With HSE, we obtain for Zn_Si near the a-SiO2/a-InGaZnO4 interface (model 2) (a-SiO2 side, 1.6 Å from interface 2, site with 4 O nearest neighbors) (remark: one site in one model; shallow levels aren't counted; includes a wider rearrangement of the stack) a lowest-formation-energy charge state with the Fermi level at the valence band edge of amorphous InGaZnO4 of 2 e and a stable charge state with the Fermi level at the conduction band minimum of a-InGaZnO4 of -2 e. Calculations on Si on Hf's site with added H near the interface of amorphous HfO2 on amorphous InGaZnO4 (2.6 Å into the amorphous HfO2 from interface 1) with r²SCAN (remark: one site in one model; shallow levels aren't counted; includes a wider rearrangement of the stack; its depth differs with its charge) yield a lowest-formation-energy charge state with the Fermi level at the valence band edge of amorphous InGaZnO4 of 3 e and a stable charge state with the Fermi level at the conduction band minimum of a-InGaZnO4 of 1 e. With r²SCAN, we obtain for near-interface N_O in an a-Al2O3/a-InGaZnO4 stack (a-Al2O3 side, 2.6 Å from interface 2, site with 2 Al nearest neighbors) (remark: one site in one model; shallow levels aren't counted; a charge that is stable in HSE06 wasn't tried in r2SCAN; its depth differs with its charge) a lowest-formation-energy charge state with the Fermi level at the valence band edge of amorphous InGaZnO4 of 2 e and a stable charge state with the Fermi level at the conduction band minimum of a-InGaZnO4 of 0.00 e.